- Sr2AgCuO4 in P4/mmm: r²SCAN bulk modulus B 112 GPa
- tetragonal Co₂NiCu₂ in #107: PBEsol bulk modulus B 204 GPa
- BeZn2S3 in Imm2: PET-OMAD-S+D3(BJ) (machine-learned potential) bulk modulus B 86 GPa
- monoclinic Y₅TeSe₅ in #12: PBEsol bulk modulus B 65 GPa
- rhombohedral Ni₃AuSn₆ in #166: PBEsol bulk modulus B 100 GPa
- Al2InGaP3Sb in Amm2: SevenNet-0 (machine-learned potential) bulk modulus B 63 GPa
- tetragonal Si₃GeS₈ in #121: rev-vdW-DF2 bulk modulus B 35 GPa
- rhombohedral Mg₃Zn₈Al in #160: PBEsol bulk modulus B 74 GPa